Computed values

zinc-blende GaP (F-43m), Si on Ga's site next to interstitial H, charge +1, spin 1/2, about C3v symmetry, nucleus: P with 1 H at 1.62 Å and 3 Ga at 2.34 Å, with the most spin by HSE06 (remark: this charge is never the stable one; the isotropic part lacks core polarization) => ³¹P principal hyperfine coupling constant (smallest in magnitude) 156 MHz, ³¹P hyperfine parameter Ayy (principal value of intermediate magnitude) 156 MHz, largest-magnitude principal value of the ³¹P hyperfine tensor 637 MHz